DFT results

When a Zr-site vacancy (V_{Zr}) in half-Heusler ZrNiSn in No. 216 (in the growth that favours it most) is calculated with r²SCAN with HSE06 band edges (remark: further charges may be stable), the E_form at the VBM (q = 0) is 3.48 eV, the E_form at the VBM (q = -1) is 3.64 eV, the E_form at the VBM (q = -2) is 4.17 eV, the E_form at the VBM (q = -3) is 4.82 eV and the E_form at the VBM (q = -4) is 5.59 eV. When a randomly mixed alloy of Cu₁.₈₇₅Ag₁.₁₂₅PS₄ in No. 31 is calculated with HSE06, the energy of the lowest conduction band near the k-point (0, 0, 0.4) above the valence-band top is 2.51 eV. When Ge₂SeS(110) surface in No. 26 (top layer SeS, then Ge) is calculated with r²SCAN+rVV10, the calculated energy gap at the surface is 1.06 eV. We ran r²SCAN on Ba₃In₂O₅F₂ in No. 139 and found that its cell volume per atom is 17 Å³/atom. We ran r²SCAN on TmPO₄(100) surface in No. 141 (top layer O, then TmPO₂) and found that its outward shift δz of outer O atoms with respect to mid-slab is -0.01 Å. We ran r²SCAN on RbO₃(001) surface in No. 14 (top layer O, then O and Rb) and found that its outward shift δz of outer O atoms with respect to mid-slab is -0.18 Å. When Br at the Se position (Br_{Se}) in As₂Se₃ in No. 12 (site 4i at 0.47 0 0.71) is calculated with r²SCAN+rVV10 with HSE06 band edges, the (+1/−1) charge transition level above the VBM is 0.79 eV and the (+1/−1) charge transition level below the CBM is 0.27 eV. When tetragonal SrHfO₃(001) surface (top layer HfO₂, then SrO, from the bulk band edges) is calculated with HSE06, the ionization potential is 6.3 eV. When F at the O position paired with a Hf-site vacancy (F_{O}–V_{Hf}) in ferroelectric orthorhombic HfO₂ is calculated with PBE0 (remark: F_O–v_Hf(-5) may not be converged; F_O–v_Hf can rearrange into a lower defect), the (−3/−5) charge transition level above the VBM is 6.47 eV. We ran r²SCAN with HSE06 band edges on Mg at the Y position (Mg_{Y}) in Sr₆Y₂Al₄O₁₅ in No. 5 and found that its emission FWHM at 300 K for electron capture in charge state 0 is 0.70 eV. When La₃NiPd(001) surface in No. 12 (top layer Ni, then La) is calculated with r²SCAN, the vacuum work function is 2.6 eV. When Zn on Te's site in ZnBe3Te4 in P-43m is calculated with r²SCAN with HSE06 band edges, the (−1/−2) charge transition level above the VBM is 2.50 eV and the (−1/−2) charge transition level below the CBM is 0.22 eV. When a randomly mixed alloy of Bi₂Te₁.₄₆₇Se₁.₅₃₃ in No. 166 is calculated with HSE06, the calculated energy gap is 0.7 eV. When La at the Ti position (La_{Ti}) in rhombohedral BaTiO₃ (in the growth that favours it most) is calculated with r²SCAN with HSE06 band edges (remark: further charges may be stable), the E_form at the VBM (q = +1) is 3.43 eV, the E_form at the VBM (q = 0) is 2.59 eV and the E_form at the VBM (q = -1) is 3.14 eV. We ran r²SCAN with HSE06 band edges on Li at the Zn position (Li_{Zn}) in Zn₂Ge₂AsP₃ in No. 5 and found that its (0/−1) charge transition level above the VBM is 0.02 eV and its (0/−1) charge transition level below the CBM is 1.77 eV. When Cu2Ga2TeS3 in C2 is calculated with r²SCAN with HSE06 band edges, the p-type doping limit above the VBM is -0.09 eV and the n-type doping limit below the CBM is 0.61 eV. When F at the O position (F_{O}) in Ba₃(AsO₄)₂ in No. 166 (site 6c at 0 0 0.33) is calculated with r²SCAN with HSE06 band edges, the 0–0 transition energy for hole capture starting from charge state -1 is 3.18 eV, the reorganisation energy λ for hole capture by a centre of charge -1 is 1.47 eV, the average phonon energy ⟨ħω⟩ for hole trapping at a defect of charge -1 is 49 meV, the lower-bound Huang-Rhys factor for capture of a hole by the defect with charge -1 is 29.8, the classical barrier for nonradiative hole capture in charge state -1 is 0.50 eV and the emission maximum assuming radiative hole capture by a center of charge -1 is 1.72 eV. We ran r²SCAN on ZrCuGe(100) surface in No. 62 (top layer Zr, then Cu) and found that its surface energy σ is 2.1 J m⁻². We ran r²SCAN on Li at the Be position paired with an O-site vacancy (Li_{Be}–V_{O}) in wurtzite BeO in No. 186 (remark: some electrons of Li_Be–v_O(-4) may be the host's own; Li_Be–v_O(-4) has rearranged away from the named sites; Li_Be–v_O(-4) may not be converged; v_O(-3) has rearranged away from the named sites) and found that its pairing energy (Li_{Be}′ + V_{O}′′′ -> (Li_{Be}-V_{O})′′′′, positive if bound) is -1.30 eV. We ran r²SCAN on YNi₄In(100) surface in No. 216 (top layer half a plane of Y, then 2 Ni) and found that its outward shift δz of outer Y atoms with respect to mid-slab is -0.21 Å. We ran HSE06 on a S-site vacancy paired with a Zn-site vacancy (V_{S}–V_{Zn}) in cubic ZnS and found that its pairing energy (EF at midgap, positive if bound) is 2.28 eV, its pairing energy (EF at the CBM, positive if bound) is 0.49 eV and its pairing energy (neutral pair from neutral constituents, positive if bound) is 3.79 eV. We ran r²SCAN+rVV10 on Cs₃HgCl₅(001) surface in No. 62 (top layer Cl, then Cs) and found that its outward shift δz of outer Cl atoms with respect to mid-slab is -0.02 Å. We ran r²SCAN+U on K₂TiF₅(101) surface in No. 62 (top layer 2 K, then KF₂) and found that its direction-averaged surface stress (tensile positive) is 0.1 N/m. Measurements on Ge (Fd-3m) find an ionisation energy of 4.8 eV (300 K, photoelectric threshold). We ran HSE06 on the (110) surface of diamond-cubic Ge in Fd-3m (ending in half a plane of Ge over Ge, from the bulk band edges) and found that its ionization potential is 5.0 eV. When a randomly mixed alloy of MgSiAs₀.₇₃₃P₁.₂₆₇ in No. 122 is calculated with HSE06, the calculated band gap including spin-orbit coupling is 1.85 eV and the calculated bowing parameter b of the energy gap is 0.27 eV. We ran r²SCAN on As at the Si position paired with C at the Si position (As_{Si}–C_{Si}) in alpha-quartz SiO₂ in No. 154 and found that its metastable (+1/0) charge transition level above the VBM is 3.31 eV. We ran r²SCAN with HSE06 band edges on a Ge-site vacancy (V_{Ge}) in MgGa₂GeN₄ in No. 121 (in the growth that favours it most) (remark: further charges may be stable) and found that its E_form at the VBM (q = +4) is 3.32 eV, its E_form at the VBM (q = +3) is 3.90 eV, its E_form at the VBM (q = +2) is 4.78 eV, its E_form at the VBM (q = +1) is 5.94 eV, its E_form at the VBM (q = 0) is 7.94 eV and its E_form at the VBM (q = -1) is 10.02 eV. When defect chalcopyrite ZnAl₂Se₄(110) surface (top layer half a plane of AlSe₂, then ZnAlSe₂) is calculated with r²SCAN, the outward shift δz of outer Se atoms with respect to mid-slab is -0.01 Å and the outward shift δz of outer Al atoms with respect to mid-slab is -0.46 Å. We ran r²SCAN on an isolated Zn solute atom in delta-TaN (remark: it replaces Ta; with a chemical potential of -0.6 eV for the replaced atom) and found that its solution energy relative to the elemental solute is 0.16 eV. When interstitial N in YAl3N4 in Cm is calculated with r²SCAN with HSE06 band edges, the spectral width of the emission at T = 300 K (h⁺ capture, initial q = -1) is 0.59 eV. We ran r²SCAN+rVV10 on Pt₂TeS₆ in No. 162 and found that its calculated energy gap is 0.0 eV. We ran r²SCAN on Ca₅Al₆O₁₄(010) surface in No. 36 (top layer 2 O (out of CaO₂), then half a plane of Al₂O₂, Ca (out of CaO₂) and 2 O) and found that its outward shift δz of outer O atoms with respect to mid-slab is -0.28 Å.